With r²SCAN+rVV10, we obtain for the band of the antisymmetric C-H stretch of CH3 bonded to C (the higher in wavenumber of 2 such; one mode per cell) at the reacting site after the step O-MoCl4* + BEt3 → O-MoEtCl3* + BEt2Cl (earlier: MoCl5 binds at O-H and loses Cl as HCl) on α-cristobalite SiO2(101) with 4.9 single silanols per nm² (1.6 nm² cell) (remark: such values missed their lab check in r2SCAN+rVV10; the product may have lower forms) a harmonic frequency of 3090 cm-1, a ν<sub>anh</sub> (Morse estimate) of 2964 cm-1 and a harmonic wavenumber after deuteration (H → D) of 2290 cm-1.